DFT results

Mn₃Ga₂Al (space group Cmmm, #65) / r2SCAN+rVV10 / heat of formation: -0.29 eV atom⁻¹
ordered Si₀.₄₃₇₅Ge₀.₅₆₂₅ (space group P3m1, #156) / PET-OMAD-S (machine-learned potential) / heat of formation: 0.02 eV atom⁻¹